First-principles data

SrCaNb2O6 [I-42m], Bi substituting for Ca, 1 in 4 by PET-MAD-S 1.6 (machine-learned potential) -> ΔE_sub 5.66 eV
tetragonal Mg5Pd4Sn [#123], In substitutional on Mg (InMg) (site 3 of 3), site fraction 1/20 by r²SCAN+D3(BJ) -> ΔE_sub 0.52 eV